First-principles data

aluminum nitride, point defect Tc<sub>Al</sub>, charge -2, spin 2, about Cs symmetry, nucleus: Al with 4 N at 1.81 to 1.90 Å, 3.24 Å from the atom with the most spin / HSE / quadrupole coupling eQVzz/h of ²⁷Al: -5.21 MHz / field-gradient asymmetry η: 0.22 / net spin on the atom (in its Voronoi cell): 0.015 electrons / net s spin on the atom (in its PAW sphere): 0.002 electrons / net p spin on the atom (in its PAW sphere): 0.003 electrons / net d spin on the atom (in its PAW sphere): 0.004 electrons
solid Os(C7H7O)(C5H5) (C7H7O has SMILES CC([O-])=C1C=CC=C1), molecular solid, space group: P21/c, formula units per primitive cell: 4, packing: hypothetical, from the Ru analog / rev-vdW-DF2 (remark: this method missed its lab check on differences between like compounds; this functional's sublimation energies depend on the pseudopotentials) / static sublimation energy (no vibrations): 115.8 kJ/mol / sublimation enthalpy at 298 K: 109.5 kJ/mol / energy to separate the crystal into unrelaxed molecules: 120.2 kJ/mol / energy change of a free molecule on relaxing from its shape in the crystal: -4.4 kJ/mol
C at the coincidence interface of Mo(110) with two sheets of graphene, solute density one per 1.12 nm², 16:22 coincidence cell, 6.2° rotation, graphene strained by -0.1% and -2.6% / r²SCAN+rVV10 (remark: not checked against measurements; an idealized interface, with no sites tried inside the graphene; may not be fully relaxed) / free-surface segregation energy from an interstitial site in bulk Mo (negative if bound) (solute on the Mo fracture surface): -1.73 eV
(110) MgF<sub>2</sub>, ligand transfer F* + SiCl(CH3)3 → Cl* + SiF(CH3)3, which hands Cl to a top Mg atom (originally bonded to 5 F), 1.58 nm² surface cell / HSE06-D3(BJ)//r²SCAN+rVV10 (remark: not checked against measurements) / adsorption energy before reaction (negative if bound): -1.09 eV / reaction energy (from the separated reactants to the adsorbed products, before desorption): -0.74 eV
β-ZrF<sub>4</sub>(100) with one additional formula unit of ZrF<sub>4</sub>, ligand transfer F* + Si(CH3)4 → CH3* + SiF(CH3)3, which hands CH3 to the added Zr atom (originally bonded to 6 F), 1.54 nm² surface cell / r²SCAN+rVV10 / C-Zr distance at the transition state (a bond that the reaction forms): 2.32 Å / Si-F distance at the transition state (a bond that the reaction forms): 1.95 Å / Si-C distance at the transition state (a bond that the reaction breaks): 2.46 Å / F-Zr distance at the transition state (a bond that the reaction breaks): 2.03 Å / lower bound on the transition state's imaginary frequency: 208 cm-1
Rh_3 supported on α-cristobalite SiO<sub>2</sub>(101) at a surface NH<sub>2</sub> coverage of 4.9 nm⁻², minimum-energy piled-up or vertical arrangement / r²SCAN+rVV10 (remark: the surface is metastable, as it has a lower form) / shortest Rh-Rh distance within the cluster: 2.31 Å / shortest distance to a surface N atom: 2.08 Å / net Bader charge on the cluster: -0.17 e / net Hirshfeld spin moment on the cluster: 2.9 μB / adhesion energy against the free cluster frozen in this shape (positive if bound): 2.70 eV
aqueous conversion of [Cd(C2H7O7P2)(H2O)4]⁺ (octahedral, singlet, ligand bound by 1 alcohol OH and 1 phosphoryl O, protonated at coordinated alcohol O and phosphoryl O ×3) to [Cd(C2H7O7P2)(H2O)3]⁺ (octahedral, singlet, ligand bound by 1 alcohol OH and 2 phosphoryl O, protonated at coordinated alcohol O and phosphoryl O ×3), balanced by liquid water; ligand, in any protonation state: 1-hydroxyethane-1,1-diphosphonate / ωB97M-V/SMD//B3LYP-D4 with no outer waters (remark: not checked against measurements) / standard Gibbs energy change at 25 °C: -3.0 kJ/mol
gallium(III) nitride, F<sub>N</sub>-Mn<sub>Ga</sub> complex, charge -1, spin 5/2, about C1 symmetry, nucleus: Ga with 3 N at 1.96 to 2.03 Å and 1 F at 2.13 Å, 3.17 Å from the atom with the most spin / r²SCAN on HSE06 geometries / quadrupole coupling eQVzz/h of ⁶⁹Ga: 24.4 MHz / net spin on the atom (in its Voronoi cell): 0.038 electrons
Si(100)(2×1) with two F atoms per dimer (one on each Si), etch step Br2(g) → Br (on a further Si) + Br (on a further Si), with the surface's Si-Si parted (the first reaction of Br2 near the Si-Si back bond of (*Si)SiF3; once the site has reacted with 2 F2), 1.18 nm² surface cell / transition-state theory on RPBE//r²SCAN+rVV10 (remark: r2SCAN+rVV10 missed its lab check on barriers; another bond may react more easily) / log10 of the rate of crossing the barrier in s⁻¹ (from the gas at 1 Torr, per free site, 25 °C): -13.8 / log10 of the rate of crossing the barrier in s⁻¹ (from the gas at 1 Torr, per free site, 250 °C): -7.1 / log10 of the rate of crossing the barrier in s⁻¹ (from the gas at 1 Torr, per free site, 600 °C): -3.4
amorphous Al2O3 on β-Ga2O3(-201), Ga atom (bonded to 1 H at 1.58 Å and 3 O at 1.88 to 1.93 Å; bonded to the added H; 0.2 Å into the β-Ga2O3 from the interface) at interstitial H (charge -1; 1.1 Å into the amorphous Al2O3 from the interface) in a stack / HSE (remark: one small model of the interface; the glass has partly ordered) / intrinsic-atomic-orbital (IAO) charge of Ga (ground state): 0.95 e
interstitial H in amorphous In-Zn oxide (In:Zn = 1:1), 162-atom sample no. 5, Fermi level at the conduction band minimum, against ½H2 / DD-PBE0 (remark: a learned potential made the glass; not checked against measurements; includes a lasting rearrangement of the glass) / formation energy at the most stable site (charge -1, as a hydroxyl beside two trapped electrons): 0.02 eV
clean Pd(111), surface Pd atom (bonded to H and 9 Pd, and to Si of the adsorbate; 0.1 Å above the adsorbate-free surface's top heavy atom) beside reacted SiH(NMe2)3 (split into C6H18N3Si (on Pd) and H (on Pd)), surface coverage 0.95 nm⁻² / r²SCAN+rVV10 (remark: other products may be lower) / bond length Pd-H: 1.83 Å / shortest bond length Pd-Pd: 2.76 Å / longest bond length Pd-Pd: 2.85 Å / bond length Pd-Si (to the adsorbate): 2.31 Å
Al<sub>2</sub>O<sub>3</sub>/Si(001) interface, Al atom (bonded to 5 O at 1.77 to 2.04 Å; 2.6 Å from the defect's centre; 2.0 Å into the amorphous Al2O3 from the interface) at an O vacancy with added 2 H (charge 0; 0.2 Å into the Si from the interface) in a stack / HSE (remark: one small model of the interface; includes a wider rearrangement of the stack) / intrinsic-atomic-orbital (IAO) charge of Al (ground state): 1.32 e
bixbyite yttrium(III) oxide, F<sub>O</sub>-Si<sub>Y</sub> complex, minimum-energy configuration at every charge state / HSE (remark: its two charges lie on unlike sites or axes; not checked against measurements) / transition level above the valence band top at a hydrostatic volume change of -1.5% (+2/0): 4.377 eV / transition level above the valence band top at a hydrostatic volume change of +1.5% (+2/0): 4.257 eV / transition level above the valence band top at -2% biaxial strain in the (001) plane in the most favourable orientation (+2/0): 4.372 eV / transition level above the valence band top at +2% biaxial strain in the (001) plane in the most favourable orientation (+2/0): 4.203 eV / transition level above the valence band top at -1% strain under uniaxial stress along [110] in the most favourable orientation (+2/0): 4.293 eV / transition level above the valence band top at +1% strain under uniaxial stress along [110] in the most favourable orientation (+2/0): 4.266 eV
o-hafnium dioxide in Pca2<sub>1</sub>, orthorhombic, point defect W<sub>Hf</sub>, charge -3, spin 1/2, about C1 symmetry, nucleus: W with 5 O at 2.03 to 2.32 Å and 1 Hf at 2.92 Å, part of the defect and with the most spin / HSE (remark: the electron may be partly the host's own) / net spin on the atom (in its Voronoi cell): 0.846 electrons / net s spin on the atom (in its PAW sphere): 0.071 electrons / net p spin on the atom (in its PAW sphere): 0.001 electrons / net d spin on the atom (in its PAW sphere): 0.767 electrons
the reactant complex of the gas-phase ligand exchange W(CH3)6 + Zn(C2H5)2 → W(C2H5)(CH3)5 + Zn(C2H5)(CH3), singlet / ωB97X-D3(BJ) / W-C distance (bond that the reaction breaks): 2.14 Å / W-C Mayer bond order (bond that the reaction breaks): 1.08 / Zn-C distance (bond that the reaction breaks): 1.96 Å / Zn-C Mayer bond order (bond that the reaction breaks): 0.95 / W-C distance (bond that the reaction forms): 4.06 Å / W-C Mayer bond order (bond that the reaction forms): 0.03
clean TiN(100), Cl atom (in Cl3Si; bonded to Si, and to Ti of the surface; one of 4 alike) of the adsorbed product of the step Si2Cl6 → SiCl3* + SiCl3* (SiCl3 = trichlorosilyl), surface coverage 0.86 nm⁻² / r²SCAN+rVV10 (remark: the product may have lower forms) / bond length Cl-Si: 2.19 Å / bond length Cl-Ti (to the surface): 2.70 Å / height above the adsorbate-free surface's top heavy atom: 2.6 Å
HfZrO4 in Pc, Mg on Hf's site next to a vacancy of O, on the O site with 2 Hf + 1 Zr neighbours at a mean 2.11 Å, net spin 0 μB at charge +2 and 1 μB at charge +1 / DD-r²SCAN (remark: one charge is never the lowest (negative U); one vibration describes it poorly; from an extrapolated curve; such barriers missed their lab check, and real ones can be far lower) / Marcus capture barrier (electron capture at charge +2): 0.10 eV
gallium(III) arsenide, S<sub>As</sub>-H<sub>i</sub> complex, charge 0, C3v symmetry, local vibrational mode: the 2nd highest of 4, a bend or wag of H across its bond to Ga, 2-fold degenerate / PBEsol at r²SCAN's lattice / harmonic wavenumber (64-site cell, one k-point): 741 cm-1
cleavage of the Si–Ge bond by aqueous OH⁻ in the SiH<sub>2</sub>(GeH<sub>3</sub>)-GeH<sub>3</sub> cluster model of SiGe, extra explicit waters: 6, etchant: 1 M, mechanism: associative / ωB97M-V/SMD//B3LYP-D4 (remark: this method missed its lab check) / electronic energy of the reactant complex relative to the separated reactants: -19.9 kJ/mol / electronic energy of the first transition state relative to the separated reactants (Si-O forms): -2.9 kJ/mol / electronic energy of the first intermediate relative to the separated reactants (adduct): -31.5 kJ/mol / electronic energy of the second transition state relative to the separated reactants (Si-Ge breaks): -5.0 kJ/mol / electronic energy of the second intermediate relative to the separated reactants (with the bond broken and a new group on the center): -44.4 kJ/mol / electronic energy of the third transition state relative to the separated reactants (H transfer): -22.9 kJ/mol
A-lanthanum(III) oxide, point defect Ni<sub>La</sub>, spin magnetic moments of 6 and 5 μB in charge states +3 and +2, respectively / r²SCAN (remark: the same atoms are lower as another defect; the spin is unsure; one charge would lose its carrier to a band; such energies were too low in their lab check) / vertical emission energy if radiative (electron capture at charge +3): 3.65 eV
GaF<sub>3</sub>(01-12) surface at its five-coordinated site, ligand transfer F* + HI → I* + HF, which hands I to a top Ga atom (originally bonded to 5 F), 2.01 nm² surface cell / HSE06-D3(BJ)//r²SCAN+rVV10 (remark: not checked against measurements; the product has a lower form) / reaction energy (from the separated reactants to the separated products): 0.43 eV / desorption energy of the gaseous product: 0.59 eV
protonolysis reaction TaI<sub>5</sub>(g) + CH<sub>3</sub>CH<sub>2</sub>OH(g) → Ta(CH<sub>3</sub>CH<sub>2</sub>O)I<sub>4</sub>(g) + HI(g) / transition-state theory with Eckart tunneling on ωB97M-V//ωB97X-D3(BJ) (remark: this method missed its lab check on rates) / log10 of the reaction probability per collision (100 °C, high-pressure limit): -3.9 / log10 of the reaction probability per collision (200 °C, high-pressure limit): -4.3 / log10 of the reaction probability per collision (300 °C, high-pressure limit): -4.5 / log10 of the reaction probability per collision (400 °C, high-pressure limit): -4.6
gaseous Nb(OEt)5, name: pentaethoxoniobium / binary-encounter-Bethe (BEB) theory on G0W0 levels//ωB97X-D3(BJ) (remark: not checked against measurements) / electron-impact ionization rate coefficient (Maxwellian electrons, kT = 2 eV): 8.8e-16 m³/s / electron-impact ionization rate coefficient (Maxwellian electrons, kT = 3 eV): 7.7e-15 m³/s / electron-impact ionization rate coefficient (Maxwellian electrons, kT = 5 eV): 5.3e-14 m³/s / electron-impact ionization rate coefficient (Maxwellian electrons, kT = 10 eV): 2.9e-13 m³/s
alpha-aluminium oxide, Mg<sub>Al</sub>-N<sub>O</sub> complex, charge -1, spin 1/2, about C1 symmetry, nucleus: O with 4 Al at 1.85 to 1.97 Å, 2.66 Å from the atom with the most spin / DD-PBE0 on HSE06 geometries / isotropic ¹⁷O hyperfine coupling a: -12.5 MHz / axial ¹⁷O hyperfine coupling b (A∥ = a + 2b): -4.46 MHz / quadrupole coupling eQVzz/h of ¹⁷O: 2.31 MHz / net spin on the atom (in its Voronoi cell): 0.025 electrons
4H-SiC in P63mc, Cl on C's site next to vanadium (V, which isn't a vacancy) on Si's site, 4H polytype, charge +1, spin 3/2, on the quasi-cubic site of C and the quasi-cubic site of Si, about Cs symmetry, nucleus: Si with 4 C at 1.85 to 1.93 Å, 2.7 Å from the atom with the most spin, mean of 2 alike / r²SCAN on HSE06 geometries (remark: the isotropic part lacks core polarization) / isotropic ²⁹Si hyperfine coupling a: -12.6 MHz / axial ²⁹Si hyperfine coupling b (A∥ = a + 2b): -0.58 MHz
clean Pt(111), ordered monolayer of the phosphonic acid C18H39O3P (R-PO(OH)2 → RPO3* + H2, R = octadecyl), areal density 4.28 nm⁻², 2-molecule supercell / BEEF-vdW on rev-vdW-DF2 geometries (remark: this kind of calculation missed its lab check; such changes were mostly too negative) / change in work function on coating: -1.32 eV
AlN (wurtzite), In content 8.33% and Gd content 8.33% of cation sites, zero stress, one Al<sub>40</sub>In<sub>4</sub>Gd<sub>4</sub>N<sub>48</sub> SQS supercell, coherent switching path through the planar layered-hexagonal structure / r²SCAN+rVV10 (remark: this method missed its lab check; real films switch at far lower fields) / intrinsic coercive field from the path's steepest slope (forward): 32.5 MV/cm / intrinsic coercive field from the path's steepest slope (backward): 31.7 MV/cm
gallium(III) phosphide, O<sub>P</sub>-Zn<sub>Ga</sub> complex, charge -1, spin 1/2, about Cs symmetry, nucleus: Ga with 4 P at 2.36 to 2.37 Å, 3.94 Å from the atom with the most spin / r²SCAN on HSE06 geometries (remark: this charge is never the stable one; the isotropic part lacks core polarization; in a test radical the isotropic part was over 25% off the all-electron value) / isotropic ⁶⁹Ga hyperfine coupling a: 111 MHz / axial ⁶⁹Ga hyperfine coupling b (A∥ = a + 2b): 5.23 MHz
heterobilayer of SnSSe over ZrSe<sub>2</sub>, stacked AbC AcB, with atomic planes S, Sn, Se from the bottom up in the upper layer, stacking sequence read from the bottom up, capital letters denote anions, lattice-matched by strain / optB86b-vdW (remark: not checked against measurements; rough, as the gap is nearly or fully closed; sensitive to the choice of valence shells) / interlayer spacing between the facing atomic planes: 2.951 Å
reaction [WO<sub>4</sub>]²⁻ + C<sub>4</sub>H<sub>6</sub>O<sub>5</sub> ⇌ [WO<sub>2</sub>(C<sub>4</sub>H<sub>3</sub>O<sub>5</sub>)(OH)]²⁻ + H<sub>2</sub>O in aqueous solution, ligand, in any protonation state: L-malate / ωB97M-V/SMD//B3LYP-D4 with no outer waters (remark: not checked against measurements, and ωB97M-V/SMD's mean absolute error on binding constants is 9.3 log units) / log10 of the equilibrium constant at 25 °C: 14.8 / standard Gibbs energy of reaction at 25 °C: -84.8 kJ/mol
amorphous ternary oxide containing gallium and zinc in a mole ratio of 1 to 5, Zn atom (with a share of the trapped electrons; neighbours O at 1.99, 2.05 and 2.17 Å; nearest metal Zn at 2.42 Å; 4.03 Å from the defect) at interstitial H (charge -1; as a hydroxyl; nearest metals Zn at 2.5 Å, Zn at 2.5 Å, Zn at 3.3 Å, Zn at 3.4 Å and Zn at 3.6 Å) / LAK ΔSCF on r²SCAN geometries (remark: not checked against measurements; a learned potential made the glass; it may ionize in a larger cell; metals trap two of the electrons, and in HSE06 such forms are almost never as stable as charge +1; without the cell's charged background, about 0.2 eV higher per unit of positive charge) / core-level Zn 2p binding-energy shift (relative to its element's mean in the defect-free film): -0.35 eV